Calculated properties

Compound, Case, Functional, Remark, Electric quadrupole coupling constant C_Q of the O-17 nucleus [MHz], EFG asymmetry parameter η
melt-quenched amorphous InGaZnO4 (quench rate 3 K/ps), "O atom (bonded to 3 In and 1 Ga at 1.82 to 2.43 Å), pristine structure from quench run 4", r²SCAN, such values missed their lab check; a learned potential made the glass, 4.27, 0.40
"amorphous multicomponent oxide with In, Ga and Zn cations in a mole ratio of 2:1:1", "O atom (neighbours Ga at 1.97 Å (which has 5 O), Zn at 1.97 Å (4 O), In at 2.06 Å (4 O), In at 2.51 Å (4 O); 2.74 Å from the defect) at an O vacancy holding one H (charge +1; as H on metal; the missing O was bonded to 3 In and 1 Zn; nearest metals Zn at 1.9 Å, In at 2.1 Å, In at 2.5 Å, In at 2.6 Å and Zn at 3.5 Å)", HSE06 on r²SCAN geometries, "such values missed their lab check; a learned potential made the glass; the sign means little, as η is near 1", 3.71, 0.90